DFT results

Compound & Space group & System & Method & Remark & Result \\
\hline
Zn$_{5}$S$_{3}$Se$_{2}$ & R3m & - & PBEsol & - & formation energy -0.75 eV/atom \\
8H-ZnS & P6$_{3}$mc & N at the S position (N$_{\mathrm{S}}$) (site 4 of 4), 4.17% N & r2SCAN & doubtful: the moment doesn't fit the electron count, so bands are partly filled on this k-mesh & net spin moment of the cell 0.516 μB; largest spin moment on one atom 0.096 μB \\